Computed values

| formula | symmetry | case | theory | remark | result |
|---|---|---|---|---|---|
| (100)-oriented BaPdAlSi2 surface | I-4m2 | 8.6 Å thin film | LDA | - | work function 3.35 eV |
| Sc2Rh5P2 | P4/mmm | P_Rh^0 (14-fold site), 36 atoms/cell | r2SCAN | - | mean outward shift of the defect site's first shell of neighbours 0.009 Å; largest shift of a host atom 0.064 Å |
| (11-20)-oriented BaCaAu2As2 surface | P-3m1 | 4.5 Å thin film | HSEsol+SOC | doubtful: it includes the strain energy of another functional's geometry | surface energy 0.88 J/m2 |
| Mg2AgInS4 | I-42m | Bi_Mg, 1/10 substitution | AM05 | doubtful: it includes the strain energy of another functional's geometry | substitution energy 3.94 eV |
| NiSe | R-3m | Cu substituting for Ni, 1 in 14 | optB88-vdW | - | density of states within about 0.4 eV of the Fermi level 0.763 states/eV per atom |
| (100)-oriented Al6PAs5 surface | C2 | 17.9 Å thin film | PBEsol | - | ionization energy 5.41 eV |
| (11-20)-oriented Co4NiCu2 surface | R3m | 3.7 Å thin film | r2SCAN | - | density of states within about 0.2 eV of the Fermi level 0.613 states/eV per atom; largest spin moment on one atom 2.133 μB |
| La5In2As | I4/mcm | Sb_As, 1/4 substitution | HSE06 | - | substitution energy -0.13 eV |